Computed values

Calculations on Pd6SiAs2 [P-62m, No. 189] with PBEsol with the coupling to phonons yield a Sommerfeld coefficient γ of 14.73 mJ/(mol K²).
With isotropic Eliashberg theory in PBEsol, we obtain for Ca [P63/mmc, No. 194] a superconducting temperature by isotropic Eliashberg theory of 0.0 K.
Calculations on Pt2HgBi [P-6m2, No. 187] with isotropic Eliashberg theory in r²SCAN yield a superconducting temperature by isotropic Eliashberg theory in r2SCAN of 0.0 K.
Calculations on BiTh2N2 [I4/mmm, No. 139] with r²SCAN+rVV10 yield a theoretical band gap of 0.00 eV.